{"compound": "BeMgSe2 (beryllium magnesium selenide)", "space_group": "C2", "method": "PBEsol", "static permittivity": 8.2}
{"compound": "Tl2GeCl5Br", "space_group": "I4mm", "method": "HSE06", "density [g/cm³]": 4.752, "mean distance to the nearest neighbour [Å]": 2.597, "lattice constant a [Å]": 7.111, "lattice constant c [Å]": 10.21, "mean distance from Tl to its 12 nearest neighbours [Å]": 3.579}
{"compound": "Hf2TiN", "space_group": "Cmmm", "method": "HISS", "volume [Å³/atom]": 16.3}
{"compound": "ordered Sc0.5In0.5N", "space_group": "I4_1/amd", "system": "+0.75% (001) biaxial strain", "method": "PBEsol", "energy relative to the unstrained cell [meV/atom]": 1.150, "mean in-plane stress, positive in tension [GPa]": 2.240}